DFT results

Task: estimate the MS-B86bl result for a (010) slab of MoTa2Ti (space group Immm) (film thickness 6.9 Å).
Answer: electron work function 4.60 eV

Task: estimate the BLYP result for a (100) slab of Ga3IrLa (space group I4mm) (film thickness 4.3 Å).
Answer: electron work function 3.14 eV

Q: What does DFT (LDA) give for a (010) slab of NiCo4Ru (space group Amm2) (film thickness 7.5 Å)?
A: The electron work function is 4.53 eV.

Task: estimate the TASK result for a (001) slab of Ga2NiBa (space group Cmcm) (film thickness 14.1 Å).
Answer: electron work function 2.69 eV